Calculated properties

According to r²SCAN, Al substituting for Cu at the (211) twin boundary in θ-CuAl2 (1.36 solute atoms per nm²) (remark: not checked against measurements; may include another fault beside the boundary) has an E_seg (best site, relative to the matching site in bulk CuAl2, negative if bound) of -0.39 eV.